Simulation summary

When the band of the O-H stretch of OH bonded to Si (one mode per cell) at the reacting site before the step O-H* + O-Hf(OH)3* → (O)2Hf(OH)2* + H2O (earlier: HfCl4 binds at O-H and loses Cl as HCl, then H2O replaces the grafted group's Cl with OH, releasing HCl (three times)) on amorphous SiO2 surface with 4.1 OH groups per nm² (lateral cell size 1.5 nm²) is calculated with r2SCAN+rVV10 (remark: such values missed their lab check in r2SCAN+rVV10; one small patch, and a learned potential made the glass), the harmonic wavenumber is 3832 cm-1, the anharmonic wavenumber (Morse estimate) is 3648 cm-1 and the harmonic wavenumber with D in place of H is 2791 cm-1.
When the band of the scissor of SiH2 bonded to two O (one mode per cell) at the reacting site after the step O-H* + O-SiH3* → (O)2SiH2* + H2 (earlier: SiH3(NiPr2) binds at O-H and loses NiPr2 as HNiPr2) on amorphous InGaZnO4 surface with 6.9 OH groups per nm² (lateral cell size 1.2 nm²) is calculated with rev-vdW-DF2 (remark: such values missed their lab check in r2SCAN+rVV10; one small patch, and a learned potential made the glass; the product may have lower forms), the harmonic wavenumber is 961 cm-1.
We ran r2SCAN+rVV10 on the band of the antisymmetric N-H stretch of NH2 bonded to Si (2 modes per cell) at the reacting site before the step N-H* + Hf(NEtMe)4 → N-Hf(NEtMe)3* + HNEtMe on Si(100)-(2×1) with 0.5 ML NH2 and 0.5 ML H (one of each on every dimer, NH2 all on one side of the row) (lateral cell size 1.2 nm²) and found that its harmonic wavenumber (intensity-weighted mean) is 3568 cm-1, its anharmonic wavenumber (Morse estimate) is 3409 cm-1 and its harmonic wavenumber with D in place of H is 2629 cm-1.